When Cr3B4 (Immm) is measured, the band gap is 0 eV (metallic, no gap).
Task: estimate the HISS+SOC result for Cr$_{3}$B$_{4}$ (space group Immm).
Answer: calculated E$_{gap}$ 0.00 eV

Q: What does DFT (r2SCAN) give for TaCu$_{3}$ (space group P6$_{3}$/mmc)?
A: The density ρ is 11.72 g/cm3, the ⟨d$_{NN}$⟩ is 2.581 Å, the length of lattice vector a is 5.408 Å, the lattice parameter c is 4.158 Å and the mean bond length between the Cu site and its 12 nearest neighbours is 2.646 Å.

Q: What does DFT (PBEsol) give for CuCdGe$_{2}$As$_{4}$ (space group I-4) (+2.4% biaxial strain in the (001) plane, other dimensions held) (remark: doubtful: the average over energy may be far from the value at the Fermi level itself, and can even change the other way)?
A: The electronic density of states near the Fermi level (within about 0.2 eV) is 0.474 states/eV per atom.

Q: What does DFT (PBEsol) give for B20 PtAl (-0.8% uniaxial strain along [001])?
A: The mean atomic volume is 14.4 Å3/atom.

Q: What does MACE-MPA-0 (machine-learned potential) give for SrCd$_{4}$Mg (space group P4/mmm)?
A: The mean atomic volume is 26.0 Å3/atom.

Q: What does DFT (r2SCAN) give for K$_{5}$PdAgO$_{2}$ (space group P4/mmm) (+2% uniaxial strain along [001], other dimensions held)?
A: The calculated direct gap E$_{g}$,dir is 0.266 eV.

Task: estimate the TPSSh result for Cd5Hg3S8 (space group P3m1) (P3m1 order with 38% unlike pairs).
Answer: calculated E$_{gap}$ 1.14 eV

Task: estimate the PET-OMat-S (machine-learned potential) result for W$_{2}$PdPtNi$_{2}$ (space group P4mm).
Answer: enthalpy of formation -0.02 eV atom⁻¹

Q: What does mBJ give for Ag2CdSiS2Se2 (space group C2) (+1.6% biaxial strain in the (001) plane, other dimensions held)?
A: The directional harmonic mean hole mass ⟨1/m$_{h}$*⟩⁻¹ is 1.359 m_0.

Task: estimate the DFT (r2SCAN) result for Cd$_{4}$Zn$_{2}$S$_{3}$Se$_{3}$ (space group C2/m).
Answer: mean atomic volume 20.5 Å3/atom

Task: estimate the B3LYP result for C$_{6}$H$_{8}$Cl$_{2}$N$_{2}$Pd (space group P2/c).
Answer: calculated direct gap E$_{g}$,dir 3.354 eV

Q: What does rSCAN give for HfVSb (space group I4/mmm)?
A: The mean atomic volume is 19.1 Å3/atom.

In experiments on Hf0.5Ti0.5O2 (orthorhombic, Pbcn), the optical gap is 3.42 eV (film, annealed, indirect allowed transition, XPS Hf:Ti 0.38:0.62, optical absorption).
Task: estimate the vdW-DF2 result for ordered Hf$_{0.5}$Ti$_{0.5}$O$_{2}$ (space group P-42$_{1}$m) (+0.8% biaxial strain in the (001) plane).
Answer: calculated E$_{gap}$ 2.29 eV

Task: estimate the TASK result for Sr$_{3}$HfMn$_{2}$O$_{9}$ (space group P-3m1).
Answer: directional harmonic mean hole mass ⟨1/m$_{h}$*⟩⁻¹ 1.315 m_0 and maximum site-projected spin moment 2.981 μB

Q: What does r2SCAN+D4 give for H$_{3}$PO$_{4}$ (space group Cm) (at 2 GPa)?
A: The electron effective mass is 0.49 m_0.

Task: estimate the DFT (r2SCAN) result for MnCu4S5 (space group I-4) (+1% biaxial strain in the (001) plane).
Answer: electronic density of states near the Fermi level (within about 0.2 eV) 0.509 states/eV per atom, spin polarization near the Fermi level 33.01 % and maximum site-projected spin moment 2.547 μB

Q: What does DFT (PBEsol) give for Ru$_{9}$Ir (space group P-6m2)?
A: The calculated E$_{gap}$ is 0.00 eV.

Task: estimate the hybrid DFT (HSE06) result for Cs2Ca2H2Cl3F (space group C2/m).
Answer: density ρ 3.020 g/cm3 and ⟨d$_{NN}$⟩ 2.662 Å

Task: estimate the DFT (r2SCAN) result for CsRb3Gd4S8 (space group R-3m).
Answer: elastic stiffness c33 79.82 GPa, elastic stiffness c44 25.46 GPa, maximum site-projected spin moment 7.004 μB, polycrystalline Poisson's ratio ν (Hill average) 0.247, polycrystalline P-wave velocity 4.167 km s⁻¹ and speed of sound (shear waves, polycrystal) 2.415 km s⁻¹

Q: What does SevenNet-0 (machine-learned potential) give for HfZrNb2O8 (space group Cm)?
A: The minimum optical phonon frequency ω$_{min}$ at the Γ point (imaginary modes negative) is -55.63 1/cm.

Q: What does DFT (LDA) give for CsTlF2 (space group Amm2)?
A: The electron effective mass is 0.44 m_0.

Q: What does BEEF-vdW give for GaAlSe$_{3}$ (space group Cmc2$_{1}$) (+2% uniaxial strain along [001], other dimensions held) (remark: doubtful: it relaxed to a cell whose proportions differ from the given one's by over 8%)?
A: The directional harmonic mean hole mass ⟨1/m$_{h}$*⟩⁻¹ is 0.728 m_0, the E$_{strained}$ − E$_{unstrained}$ is 1.845 meV/atom and the uniaxial stress (tension positive) is 1.542 GPa.

Task: estimate the DFT (PBEsol) result for MnCoNbSi2 (space group I-4m2) (remark: not the ground state).
Answer: density ρ 6.765 g/cm3, ⟨d$_{NN}$⟩ 2.362 Å, length of lattice vector a 3.572 Å, lattice parameter c 10.12 Å and mean bond length between the Nb site and its 16 nearest neighbours 2.935 Å

Task: estimate the HSE06+BSE result for RbCdSbCl$_{6}$ (space group P312) (-1.2% biaxial strain in the (0001) plane).
Answer: exciton binding energy (lowest direct state) 1.071 eV, lowest bright exciton energy 3.363 eV and index of refraction n at a wavelength of 589 nm accounting for electron-hole attraction 2.044